PET-OMat-S (machine-learned potential) run on lanthanum yttrium oxide (space group P-3m1, No. 164), m/n superlattice, m = 2, n = 2 finished: average κL at 300 K = 2.370 W/m-K, in-plane (⊥ c) lattice thermal conductivity at 300 K = 2.440 W/m-K, c-axis phonon thermal conductivity κph at T = 300 K = 2.231 W/m-K, lattice thermal conductivity (κxx + κyy + κzz)/3 at 300 K with one isotope per element = 2.371 W/m-K
PET-OMat-S (machine-learned potential) run on Ni₂PdSn (space group P6₃/mmc, No. 194) finished: B0 = 143 GPa
PBEsol run on La4Se3O4 (space group Amm2) finished: lowest zone-center optical phonon frequency (negative if imaginary) = 32.35 cm⁻¹
PET-OMat-S (machine-learned potential) run on FeLaSi₂ (space group C2/m, No. 12) finished: volume = 18.2 A^3/atom